Calculated properties

compound; system; theory; remark; result
CH₃CCHCCH₂* dissociation to CH₂CCHCCH₂* + H* over Al-precovered, Al-terminated RuAl(100) (7.4 adatoms/nm²); slab cell with a surface area of 1.07 nm²; optB88-vdW//rev-vdW-DF2; not checked against measurements; reaction energy E_rxn, non-interacting separate adsorbates 0.20 eV
loss of one H from adsorbed SiHOC(CH₃)(CHC(CH₃)(O)) to adsorbed SiOC(CH₃)(CHC(CH₃)(O)) plus adsorbed H on Sc/Si-terminated ScSi(010) in the c < a < b setting; -; RPBE//rev-vdW-DF2; not checked against measurements; reaction energy E_rxn, non-interacting separate adsorbates -0.03 eV
HCHO* → CH₂* + O* on Rh(111) precovered with 6.0 Cl/nm²; slab cell with a surface area of 1.01 nm²; RPBE//rev-vdW-DF2; not checked against measurements; reaction energy E_rxn, non-interacting separate adsorbates 0.36 eV
SiH₄(ads) → SiH₃(ads) + H(ads) on acetylacetonate-covered Mo(110) (2.3 ligands/nm²); 1.75 nm² cell, acac: acetylacetonate; r2SCAN+rVV10//rev-vdW-DF2; "not checked against measurements; an adsorbed state may be short-lived; it may split as it lands; the layer has a lower arrangement that the search missed"; reaction energy E_rxn, non-interacting separate adsorbates -0.44 eV
C₂H₆* → 2 CH₃* on Ir(100); -; rev-vdW-DF2; not checked against measurements; reaction energy E_rxn, non-interacting separate adsorbates -0.23 eV
dissociation of adsorbed CH₃CCH₃ into CH₃CCH₂* and H* on Al-terminated NiAl(100); -; rev-vdW-DF2; not checked against measurements; reaction energy E_rxn, non-interacting separate adsorbates -0.29 eV
reaction Pt(CH2)(CH3)2(Cp)* → Pt(CH3)2(Cp)* + CH2* on Pt(111); -; RPBE//rev-vdW-DF2; "this method puts whole depositions too far uphill; an adsorbate's ring lies on the surface, and has nearly left its metal"; reaction energy E_rxn, non-interacting separate adsorbates -0.56 eV
OH-terminated amorphous SiO₂ (4.1 OH nm⁻²); "reaction O-H* + O-Si(OH)3* → (O)2Si(OH)2* + H2O (condensation; following O-H* + SiCl4 → O-SiCl3* + HCl and then O-SiCl3* + H2O → O-SiCl2(OH)* + HCl and then O-SiCl2(OH)* + H2O → O-SiCl(OH)2* + HCl and then O-SiCl(OH)2* + H2O → O-Si(OH)3* + HCl; the grafted Si is bonded to one O of the surface), A_cell = 1.45 nm²"; HSE06-D3(BJ)//r2SCAN+rVV10 with a CCSD(T) cluster correction; "not checked against measurements; one patch of a glass that a learned potential made"; "ΔE_rxn (to separated products) 0.69 eV; reaction energy to the adsorbed products, before desorption 0.22 eV; energy required to desorb the gaseous product 0.46 eV"
dissociation of adsorbed AlI₄ into AlI₃* and I* on Al-terminated Al₃Ti(110); -; r2SCAN+rVV10//rev-vdW-DF2; "this method puts whole depositions too far uphill; a pose with a barely broken bond is lower"; reaction energy E_rxn, non-interacting separate adsorbates -1.12 eV
hexagonal La₂O₃(0001) hydroxylated to 10.0 OH/nm²; reaction O-H* + InMe3 → O-InMe2* + CH4 (first ligand exchange), in-plane supercell area 1.20 nm²; HSE06-D3(BJ)//r2SCAN+rVV10; "not checked against measurements; other bonds change too"; "E(separated products) − E(separated reactants) -1.97 eV; pre-desorption reaction energy, from separated reactants to adsorbed products -2.22 eV; ΔE_des of the gaseous product 0.25 eV"
reaction Al(CH₃O)(CH₃)₂* → Al(CH₃)₂* + CH₃O* on Al-terminated D0₂₃-ZrAl₃(110); -; optB88-vdW//rev-vdW-DF2; this method puts whole depositions too far uphill; reaction energy E_rxn, non-interacting separate adsorbates 0.22 eV
reaction Al(dmap)I2* → Al(dmap)I* + I* on Al/Cu-terminated η2-CuAl(001) (axes b < c < a); dmap: 1-dimethylamino-2-propoxide; rev-vdW-DF2; this method puts whole depositions too far uphill; reaction energy E_rxn, non-interacting separate adsorbates -0.21 eV
CH₃CH₂OH* → CH₂CH₂OH* + H* on Ru(0001) precovered with 2.0 CH₂CHCHCH₂/nm²; slab cell with a surface area of 1.02 nm²; rev-vdW-DF2; not checked against measurements; reaction energy E_rxn, non-interacting separate adsorbates -0.15 eV
the reaction SiH4* → SiH3* + H* on Ni-terminated δ-Ni2Si(100) (axes b < a < c) precovered with 5.7 CO per nm²; 1.05 nm² cell; r2SCAN+rVV10//rev-vdW-DF2; "not checked against measurements; the layer rearranges into a higher form than its reference, and a lower one may exist; it may split as it lands"; reaction energy E_rxn, non-interacting separate adsorbates -0.04 eV
amorphous SiOₓ with x = 1.5 (modelled as Si44O66); reaction Si-O + H2 → Si-H + H-O of one molecule with one Si-O bond, at one 1.66 Å bond picked for a low transition state, with the attacked Si bonded to 3 O and 1 Si, and the leaving O to 2 Si at an angle of 121° to the bond; rev-vdW-DF2 on r2SCAN+rVV10 geometries; "the same calculation in r2SCAN+rVV10 missed its lab check on reaction energies; the glass is a bond-switching model"; net reaction energy E_rxn (reference: molecule in vacuum and empty glass matrix, negative values favorable) 1.27 eV
CoCl₂* dissociation to CoCl* and Cl* on the Co/Si-terminated CoSi(100) surface at a preadsorbed Co coverage of 20.5 nm⁻²; slab cell with a surface area of 1.17 nm²; rev-vdW-DF2; "this method puts whole depositions too far uphill; it may split as it lands"; reaction energy E_rxn, non-interacting separate adsorbates -0.01 eV